DFT results

Within PBEsol, cubic Co4AlTa (space group F-43m, No. 216) is found to have a density of states within about 0.2 eV of the Fermi energy of 1.239 states/eV per atom, a shear modulus (VRH average) of 104.0 GPa, a VRH Young's modulus of 273.9 GPa, a second-order elastic constant C11 of 364.3 GPa, a second-order elastic constant C12 of 191.8 GPa and a second-order elastic constant C44 of 117.8 GPa.
Within rSCAN, L12 GaFe3 (space group Pm-3m, No. 221) is found to have a density of states within about 0.2 eV of the Fermi energy of 0.390 states/eV per atom, a Fermi velocity averaged over the Fermi surface of 3.543 10⁵ m/s, a degree of spin polarisation around E_F of -48.70 % and a largest local spin magnetic moment μ_spin of 2.538 μB. Experimentally, GaFe3 (Fm-3m) has an ordered moment of 1.5 μB (for Fe, 298 K, site A).
Within WC, trigonal ordered Sn0.125Si0.875 (space group P3m1, No. 156) (-2.4% [1-100] uniaxial strain) is found to have a density of states within about 0.2 eV of the Fermi energy of 0.092 states/eV per atom.
Within HSE06, trigonal WTaN (space group P31m, No. 157) (at the lattice parameters of TaNbN) is found to have a density of states within about 0.2 eV of the Fermi energy of 0.348 states/eV per atom.
Within rVV10, AlTi2N MAX phase (-2% [1-100] uniaxial strain) is found to have a density of states within about 0.2 eV of the Fermi energy of 0.474 states/eV per atom.
rhombohedral Sn2HfSe6 (space group R-3, No. 148) (+3.6% [11-20] uniaxial strain, lateral dimensions fixed) was studied in rVV10, where its density of states within about 0.2 eV of the Fermi energy equals 0.347 states/eV per atom, its strain energy equals 8.525 meV atom⁻¹ and its uniaxial normal stress (compression negative) equals 2.684 GPa.
Within HSE06, orthorhombic NbTi2HfN4 (space group Pmm2, No. 25) is found to have a density of states within about 0.2 eV of the Fermi energy of 0.390 states/eV per atom.
tetragonal MgSr5 (space group P4/mmm, No. 123) (at the lattice parameters of Ca5Mg) was studied in r²SCAN, where its density of states within about 0.2 eV of the Fermi energy equals 0.998 states/eV per atom, its unscreened plasma energy averaged over polarisation directions equals 2.238 eV, its free-carrier plasma energy in the ab plane equals 2.536 eV, its intraband plasma frequency ω_p (E ∥ c) equals 1.472 eV, its directionally averaged resistivity–mean free path product equals 36.12 10⁻¹⁶ Ω m² and its basal-plane ρλ equals 29.84 10⁻¹⁶ Ω m².